Simulation summary

crystal; space group; system; theory; remark; result
ZrCp(NMe2)3 adsorbed on Si(111), with one Cl on each top Si atom; -; molecularly adsorbed at 0.87 per nm²; r²SCAN+rVV10; the gap nearly closes, so it's sensitive to the cell and method; "Bader charge on the adsorbate (net, positive for electron loss) 0.04 e; vacuum energy level shift on adsorption -0.12 eV"
monoclinic zirconium oxide ZrO2; P2_1/c, no. 14; shear along [001] on (110) with the remaining stresses relaxed, baddeleyite cell with a < b < c and β = 99°; RPBE; the same calculation in r2SCAN missed its lab check; ideal shear strength (first maximum of the true stress) 5.15 GPa
a bilayer of boron phosphide on WSSe (S-W-Se from the bottom) in AbA Ac stacking; -; sites lettered from the bottom, anions in capitals, strained to a common lattice; rev-vdW-DF2; "not checked against measurements; sensitive to the choice of valence shells"; "relative energy with respect to AbA Ba stacking 28.38 meV per unit cell; spacing of the atomic planes bounding the van der Waals gap 3.776 Å"
gas-phase dissociative electron attachment e⁻ + AsMe2(OtBu) → AsMe(OtBu) + CH3⁻; -; -; ωB97M-V//ωB97X-D3(BJ); not checked against measurements; 0 K thermochemical limit for the reaction 2.64 eV
gaseous P(SiH3)3; -; name: tris(silyl)phosphine; binary-encounter-Bethe (BEB) theory on G0W0 levels//ωB97X-D3(BJ); this method missed its lab check; total electron-impact ionization cross section at the peak 18.1 Å²
gas-phase reaction of the precursor Rh(hfac)(CO)2 with the co-reactant SiH2Cl2, giving Rh(SiH2Cl)(hfac)Cl(CO)2 by oxidative addition; -; hfac: hexafluoroacetylacetonate; PBE0-D3(BJ)//ωB97X-D3(BJ); the same calculation in ωB97M-V missed its lab check on activation energies; Δ‡H at 298 K (singlet PES, referenced to separated reactants) 87.0 kJ mol⁻¹
hydroxylated monoclinic HfO2(001) surface (7.6 bridging OH/nm²); -; Al atom (bonded to 3 Cl, and to O of the surface) of intact adsorbed AlCl3, areal coverage of 0.95 per square nanometer; r²SCAN on r²SCAN+rVV10 geometries; at best metastable, as a reacted form is lower; "Bader effective charge of aluminum in the ground state 2.41 e; Q_Bader of Al (final state, incl. core-hole charge) 2.66 e; extra electrons in the adsorbate's Bader volumes with the core hole relative to the ground state (overestimate of charge transfer) 0.21"
H:Si0.5Ge0.5(100)-2×1 with both atoms of every dimer singly H-terminated; -; "band of the Si-H stretch of SiH bonded to Ge and two Si (mixed with the Si-H stretch of SiH bonded to two Ge and Si; Si-H stretch of SiH bonded to three Ge; one mode per cell), lateral cell size 1.2 nm²"; rev-vdW-DF2; one random arrangement of the alloy; wave number (harmonic) 2078 cm⁻¹
wurtzite AlN; -; Ca_Al–Mg_Al pair, charge 0, spin 1, about Cs symmetry, nucleus: Ca with 4 N at 2.18 to 2.25 Å, part of the defect, 2.22 Å from the atom with the most spin; DD-PBE0 on HSE06 geometries; the ground state is unsure; "CQ(⁴³Ca) 3.85 MHz; Voronoi spin population of the atom 0.095 electrons"
amorphous Ga-Zn-O with Ga:Zn = 1:1; -; "O atom (bonded to 1 Ga and 3 Zn; to 4 Zn without the defect; 3.03 Å from the defect) at an O vacancy (charge +2; the missing O was bonded to 2 Ga and 1 Zn; nearest metals Zn at 2.5 Å, Ga at 2.9 Å, Ga at 2.9 Å, Zn at 2.9 Å and Ga at 3.1 Å)"; HSE06 on r²SCAN geometries; "such values missed their lab check; a learned potential made the glass; includes a lasting rearrangement of the glass"; nuclear quadrupole coupling constant C_Q of ¹⁷O 3.41 MHz
bare Rh(111); -; "band of the bend of RhH bonded to 9 Rh and Si (mixed with the Si-Cl stretch of Cl bonded to Rh and Si; one mode per cell) at the reacting site before the step SiH2Cl* → SiH2* + Cl* (earlier: SiH2Cl2 dissociates at its bond to Cl), 1.0 nm² cell"; r²SCAN+rVV10; such values missed their lab check in r2SCAN+rVV10; "wave number (harmonic) 342 cm⁻¹; harmonic frequency with H replaced by D 246 cm⁻¹"
decomposition of the BF adsorbate to B and F adatoms on iridium (100); -; -; rev-vdW-DF2; this method missed its lab check; energy barrier for the surface reaction from the adsorbed initial state 1.95 eV
Ru(0001), with a quarter layer of O in hcp hollows (2×2); -; P atom (bonded to 3 O and C) of intact adsorbed BuPO3H2, coverage 0.57 per nm²; r²SCAN ΔSCF on r²SCAN+rVV10 geometries; not checked against measurements; "core-level P 2p3/2 binding-energy shift (relative to P bonded to 3 O and C in gaseous BuPO3H2, after adding the adsorbate-free surface's work function) -0.61 eV; initial-state part of the P 2p3/2 shift (relative to P bonded to 3 O and C in gaseous BuPO3H2, after adding the adsorbate-free surface's work function) 1.37 eV; final-state (screening) part of the P 2p3/2 shift (relative to P bonded to 3 O and C in gaseous BuPO3H2, after adding the adsorbate-free surface's work function) -1.98 eV"
a 2-atom Mg cluster on Al(111); -; lowest form found, unreacted with the surface; GGA-PBEsol; the same calculation in r2SCAN+rVV10 missed its lab check; "−E_form per atom of the adsorbed cluster, relative to isolated adatoms (positive = stable) 0.14 eV; reaction energy for cluster(N) → cluster(N−1) + isolated adatom, all adsorbed 0.28 eV; energy per atom relative to the bulk metal 0.38 eV; per-atom atomization energy of the supported cluster, to free atoms and the bare surface 1.34 eV"
amorphous In-Ga-O with In:Ga = 1:5; -; "O atom (bonded to 3 Ga; 3.75 Å from the defect) at interstitial H (charge +1; as a hydroxyl; nearest metals Ga at 2.5 Å, In at 2.6 Å, Ga at 2.6 Å, In at 2.6 Å and Ga at 2.7 Å)"; LAK on r²SCAN geometries; "such values missed their lab check; a learned potential made the glass"; nuclear quadrupole coupling constant C_Q of ¹⁷O 4.06 MHz
sapphire (Al2O3); -; La_Al–La_Al pair, charge -1, spin 1/2, about C1 symmetry, nucleus: Al with 6 O at 1.79 to 2.08 Å, 2.98 Å from the atom with the most spin; DD-PBE0 on HSE06 geometries; -; "²⁷Al quadrupolar coupling constant 6.07 MHz; Voronoi spin population of the atom 0.038 electrons"
gas-phase ion-pair formation e⁻ + SiCl2(NMe2)2 → SiCl2(NMe2)⁻ + NMe2⁺ (rearranged) + e⁻; -; -; ωB97M-V//ωB97X-D3(BJ); not checked against measurements; 0 K thermochemical limit for the reaction 7.61 eV
gas-phase protolysis MoO2(acac)2 + N2H4 → MoO2(NH2NH)(acac) + Hacac; -; Hacac: acetylacetone (enol), acac: acetylacetonate; transition-state theory with Eckart tunneling on PBE0-D3(BJ)//ωB97X-D3(BJ); the same calculation in ωB97M-V missed its lab check on rates; "log10 k at 100 °C (high-pressure limit, k in cm³ molecule⁻¹ s⁻¹) -16.5; log10 k at 200 °C (high-pressure limit, k in cm³ molecule⁻¹ s⁻¹) -16.1; log10 k at 300 °C (high-pressure limit, k in cm³ molecule⁻¹ s⁻¹) -15.9; log10 k at 400 °C (high-pressure limit, k in cm³ molecule⁻¹ s⁻¹) -15.6"
hexagonal Ti; P6_3/mmc, no. 194; freestanding 1.39 nm thick membrane with (0001) surface orientation, made, thickness of 6 atomic planes; RPBE on rescaled r²SCAN geometries; not checked against measurements; "energy per atom relative to the bulk crystal at 0 K 0.285 eV/atom; excess energy normalized by the nominal surface area at 0 K 1.80 J/m²"
gas-phase reaction Mo(N(CH3)2)4 + cyclo[OSiH2OSiH2] → Mo(OSiH2OSiH2N(CH3)2)(N(CH3)2)3; -; "second reactant: a molecular model of a siloxane ring of two Si; surface modeled: silica"; ωB97X-D3(BJ); -; "ΔSTS (298 K, 1 bar, singlet, step 2 of 2, vs. separated reactants) -203.1 J/(mol K); zero-point correction to the barrier measured from the separated reactants for step 2 of 2 on the singlet pathway 14.8 kJ mol⁻¹"
bulk crystalline BaF2; Fm-3m; etch reaction BaF2(s) + 2 H(Me2amd)(g) → Ba(Me2amd)2(g) + 2 HF(g) (Me2amd = N,N'-dimethylacetamidinate); ωB97M-V//r²SCAN+rVV10; only r2SCAN+rVV10 has a lab check's verdict; overall reaction energy, normalised to the number of atoms removed 5.47 eV
bulk crystalline La2O3; P-3m1; etch reaction 1/2 La2O3(s) + 3 HCl(g) + NH3(g) → LaCl3(NH3)(g) + 1.5 H2O(g); r²SCAN+rVV10; the last uptake includes an O atom's return to its site; overall reaction energy, normalised to the number of atoms removed -0.75 eV
cubic ZnS; -; interstitial He (He_i) diffusion, path: the lowest for long-range travel, charge 0; HSE; not checked against measurements; "lowest eigenvalue of the saddle-point elastic dipole tensor relative to the orientation-averaged ground state (positive for lattice expansion) -2.0 eV; ΔP2 (ΔP1 ≤ ΔP2 ≤ ΔP3), principal values of the saddle-point elastic dipole minus the orientation-averaged ground-state dipole, positive = expansive 2.8 eV; largest eigenvalue of ΔPij = Pij(saddle) − ⟨Pij(ground state)⟩ averaged over orientations (positive for lattice expansion) 2.8 eV"
the reaction CH2C(CH2)NH* → CH2C(CH2)N* + H* on Al/Cu-terminated η2-CuAl(001) (axes b < c < a); -; -; optB88-vdW//rev-vdW-DF2; the same calculation in rev-vdW-DF2 missed its lab check; energy barrier for the surface reaction from the adsorbed initial state 1.69 eV
alpha-quartz SiO2; P3221; Ge on Si's site next to interstitial Cu, charge 0, spin 1/2, about C1 symmetry, nucleus: Si with 4 O at 1.61 to 1.62 Å, 2.78 Å from the atom with the most spin; HSE; this charge is never the stable one; "Voronoi spin population of the atom 0.006 electrons; spin-up minus spin-down p occupation in the atom's PAW sphere 0.002 electrons; integrated d spin density inside the atomic PAW sphere 0.003 electrons"
germanium (001) (clean, 2x1 reconstruction); -; band of the umbrella of CH3 bonded to Si (one mode per cell) at the reacting site after the step SiH3CH3(g) → SiH2CH3* + H* (at the two atoms of one dimer (bare Ge and bare Ge)), lateral cell size 2.6 nm²; r²SCAN+rVV10; "not checked against measurements; the product may have lower forms"; per-cell infrared absorption intensity for light polarized normal to the surface 0.2 km/mol
HfN; Fm-3m; cleavage on the (111) plane, cut between atomic planes 1.31 Å apart, with N outermost on one side and Hf on the other; r²SCAN; r2SCAN probably overstates the clean faces' magnetism; "unrelaxed E_sep (opening δ = 0.15 Å) 0.194 J/m²; unrelaxed E_sep (opening δ = 0.3 Å) 0.696 J/m²; unrelaxed E_sep (opening δ = 0.45 Å) 1.392 J/m²; unrelaxed E_sep (opening δ = 0.6 Å) 2.192 J/m²; unrelaxed E_sep (opening δ = 0.72 Å) 2.865 J/m²; unrelaxed E_sep (opening δ = 0.8 Å) 3.315 J/m²"
amorphous In-Zn-O with In:Zn = 2:1; -; "In atom (with a share of the trapped electrons; neighbours O at 2.13, 2.15, 2.18 and 2.20 Å; nearest metal In at 2.81 Å; 4.08 Å from the defect) at interstitial H (charge -1; as a hydroxyl; nearest metals In at 2.4 Å, In at 2.5 Å, In at 2.6 Å, Zn at 2.6 Å and In at 2.9 Å)"; LAK ΔSCF on r²SCAN geometries; "not checked against measurements; a learned potential made the glass; the structure isn't a minimum in HSE06; it may ionize in a larger cell; metals trap two of the electrons, and in HSE06 such forms are almost never as stable as charge +1; includes a lasting rearrangement of the glass; without the cell's charged background, about 0.2 eV higher per unit of positive charge"; In 3d core-level binding energy shift relative to the In average in the defect-free film -0.58 eV
amorphous In-Zn-O with In:Zn = 1:3; -; "In atom (bonded to 6 O; 3.69 Å from the defect) at interstitial H (charge -1; as a hydroxyl; nearest metals Zn at 2.3 Å, Zn at 2.4 Å, Zn at 2.4 Å, In at 2.7 Å and Zn at 2.8 Å)"; LAK on r²SCAN geometries; "such values missed their lab check, which had only other elements; a learned potential made the glass; it may ionize in a larger cell; metals trap two of the electrons, and in HSE06 such forms are almost never as stable as charge +1; includes a lasting rearrangement of the glass"; ¹¹⁵In nuclear quadrupole coupling constant (C_Q) 305 MHz
clean GaN(10-10); -; "surface N atom (bonded to 3 Ga, and to Mo of the adsorbate; 0.1 Å above the adsorbate-free surface's top heavy atom) beside intact adsorbed MoF6, areal coverage of 1.01 per square nanometer"; r²SCAN+rVV10; -; "smallest bond length d(N–Ga) 2.04 Å; d_max(N–Ga) 2.05 Å; d(N–Mo_ads) 1.87 Å"
3-atom Ni cluster on TiN(111) terminated by a complete F layer at the positions of the next N layer; -; minimum-energy configuration found, non-reacted with the surface; r²SCAN+rVV10; "this method missed its lab check; rests on an intact structure that is metastable against reacting with the surface; an idealized termination"; "−E_form per atom of the adsorbed cluster, relative to isolated adatoms (positive = stable) 0.67 eV; reaction energy for cluster(N) → cluster(N−1) + isolated adatom, all adsorbed 1.63 eV; energy per atom relative to the bulk metal 2.96 eV; per-atom atomization energy of the supported cluster, to free atoms and the bare surface 1.89 eV"
reaction AlH(CH3)2* → Al(CH3)2* + H* on Al-terminated θ-CuAl2(001) precovered with 2.2 dmap per nm²; -; 1.83 nm² cell, dmap: 1-dimethylamino-2-propoxide; optB88-vdW//rev-vdW-DF2; "the same calculation in rev-vdW-DF2 missed its lab check on clean surfaces' barriers; the surface itself rearranges; it binds differently on the clean surface; the clean surface's cell may differ in width"; change in apparent activation energy relative to the clean surface, both measured from the gas phase 0.19 eV